Calculated properties

missing O atom with 2 H atoms added, near the boundary of amorphous HfO₂ on amorphous SiO₂, 1.5 Å into the amorphous SiO2 from interface 1 / HISS (remark: one site in one model; includes a wider rearrangement of the stack; not checked against measurements) / E_b relative to 2 free H atoms (positive if bound), at fixed charge q = 0: 5.73 eV / total energy gain from adding 2 free H atoms, with the Fermi level at the bottom of the conduction band of amorphous HfO₂: 4.98 eV
an N vacancy with added 2 H near the interface of Al2O3 on GaN(0001), 6.2 Å into the GaN from interface 2, the N face, (000-1), of GaN against Al2O3 / DFT-HSE06 (remark: one site in one model; the passivant doesn't stay bonded at the defect; not checked against measurements) / E_b relative to 2 free H atoms (positive if bound), at fixed charge q = +3: 5.12 eV / binding energy of 2 H atoms with respect to free atoms, positive for bound, Fermi level at the GaN valence-band edge: 5.12 eV